PBEsol on r2SCAN+rVV10 geometries run on ferroelectric o-phase (Pca21) Hf0.5Zr0.5O2 (001) layer between two grounded Ti-terminated TiN (111) contacts, 8 cation planes thick, ordered alloy, rock-salt TiN strained to fit the film, abrupt single-domain model, polarization counted from cubic fluorite, with W in place of the metal of the electrode's first plane at its top interface, at the top electrode (remark: the same calculation in r2SCAN+rVV10 missed its lab check; includes any change in the interface's bonding) finished: electron barrier with polarization pointing away from the electrode minus that with it pointing toward the electrode = -0.26 eV